Computed values

* interstitial Cl in amorphous In-Ga-Zn oxide (In:Ga:Zn = 2:1:1), at a site where it rests at charge -1 as a chloride ion, with Cl bonded to In at 2.58 Å, In at 2.65 Å, Fermi level at the conduction band minimum, against ½Cl2: HISS (remark: a learned potential made the glass; not checked against measurements; one site in one model) energy required to form the defect in charge state -1 -2.03 eV
* the reaction RuSi(s) + RuCl4(g) → 2 Ru(s) + SiCl4(g): RPBE//rev-vdW-DF2 (remark: this method missed its lab check, putting depositions too far uphill) electronic energy of reaction -3.27 eV, ΔG$_{rxn}$ (200 °C, each gas at 1 bar) -3.08 eV, ΔG$_{rxn}$ (300 °C, each gas at 1 bar) -3.05 eV, ΔG$_{rxn}$ (400 °C, each gas at 1 bar) -3.01 eV
* rutile O$_{2}$Ti, magnesium atom occupying a titanium lattice site (Mg$_\text{Ti}$), charge -1, spin 1/2, about Cs symmetry, nucleus: O with 3 Ti at 1.94 to 1.98 Å, 2.69 Å from the atom with the most spin, mean of 2 alike: DFT-HSE06 (remark: this charge is never the stable one) ¹⁷O HFC principal value A$_{ii}$ (lowest in magnitude) 0.10 MHz, ¹⁷O A-tensor eigenvalue of intermediate magnitude 0.22 MHz, ¹⁷O principal hyperfine coupling constant (largest in magnitude) -11.3 MHz, A$_{iso}$^core(¹⁷O) 3.04 MHz
* wurtzite ZnO containing 16.7 at.% magnesium relative to total cations, (0001) epitaxial film, biaxial strain of 0%, alloy modelled by one Zn$_{40}$Mg$_{8}$O$_{48}$ SQS, spatially uniform P reversal passing through hexagonal BN-like layers: DFT-r2SCAN (remark: not checked against measurements) polarisation switching barrier 225.6 meV per formula unit, energy of the polarization-reversed state with respect to the starting state, for a fixed dopant arrangement -0.1 meV per formula unit